Calculated properties

* Mo4CoIr3 [Pmm2]: r2SCAN meta-GGA modulus of rigidity 154 GPa, Young's modulus E 393 GPa
* Ba3MoO6 [P21/c]: r2SCAN meta-GGA modulus of rigidity 30 GPa, Young's modulus E 82 GPa
* NaNi5Ge3 (sodium nickel germanide) [P4/mmm]: r2SCAN meta-GGA modulus of rigidity 42 GPa, Young's modulus E 114 GPa
* La8AuTa7O32 (lanthanum gold tantalum oxide) [P1]: r2SCAN meta-GGA modulus of rigidity 71 GPa, Young's modulus E 182 GPa
* BiInSn6Te8 (bismuth indium tin telluride) [Fm-3m]: r2SCAN meta-GGA modulus of rigidity 29 GPa, Young's modulus E 70 GPa
* CdAs2O6 [P-31m]: r2SCAN meta-GGA modulus of rigidity 70 GPa, Young's modulus E 181 GPa
* HfTa5O23P4F3 [P-1]: r2SCAN+rVV10 modulus of rigidity 56 GPa, Young's modulus E 121 GPa
* Sc2Nb5Ga3Al20 [Cmmm]: r2SCAN meta-GGA modulus of rigidity 94 GPa, Young's modulus E 222 GPa
* Hf5MoN6 (hafnium molybdenum nitride) [C2/m]: r2SCAN meta-GGA modulus of rigidity 148 GPa, Young's modulus E 379 GPa
* intermetallic ScPtAu8 [P4/m]: r2SCAN meta-GGA modulus of rigidity 26 GPa, Young's modulus E 74 GPa
* MgCs2SiTe4 [I-42m]: r2SCAN+rVV10 modulus of rigidity 11 GPa, Young's modulus E 27 GPa
* BaCsHO [F-43m]: r2SCAN meta-GGA modulus of rigidity 14 GPa, Young's modulus E 35 GPa